Crystal, Symmetry, Theory, Result
PrCoC2, Cc, r2SCAN meta-GGA, Pugh's ratio B/G 1.92; longitudinal speed of sound 6.29 km/s; transverse elastic wave velocity vt 3.49 km/s; mean sound velocity vm 3.88 km/s; ΘD 490 K; minimum lattice contribution to the thermal conductivity 1.3 W/m-K
intermetallic Pt7Au, "Fm-3m, #225", r2SCAN meta-GGA, average volume per atom 15.5 Å3/atom
Na3RuCl7 (sodium ruthenium chloride), "Cm, #8", r2SCAN+rVV10 shifted to the HSE06 gap, 589 nm refractive index along an indicatrix axis inclined at 12° to a 1.64; refractive index for 589 nm light polarised parallel to the b-axis 1.75; index of refraction at 589 nm for light polarized 17° from the c-axis 1.91
KAg3Br6 (potassium silver bromide), "Cmmm, #65", r2SCAN+rVV10, real relative permittivity (n² − k²) at 633 nm 1.1; imaginary part of the dielectric constant at a wavelength of 633 nm 2.3